Calculated properties

1. Y2Si2O7 [P21/m], Al substituting for Si (site 2 of 2), 1 in 8: mBJ calculated largest gap near E_F 6.616 eV, calculated HOMO-LUMO energy gap ΔE_HL 0.145 eV
2. Si6GeC5 [P31m]: SCAN calculated largest gap near E_F 1.843 eV, calculated HOMO-LUMO energy gap ΔE_HL 1.843 eV